First-principles data

Sn$_{4}$Pt$_{4}$Ba in P4$_{2}$/n, #86 / r²SCAN / formation energy per atom: -0.7 eV atom⁻¹